Simulation summary

Crystal	Space group	System	Theory	Substitution energy E_sub [eV]
orthorhombic Nb5Ir7	Pmm2	Ir-site Cu (site 5 of 5), 1 in every 14 substituted	r2SCAN	1.00
monoclinic Sc3ZrO6	P21/m	O-site N (site 2 of 6), 1 in every 24 substituted	r2SCAN	2.93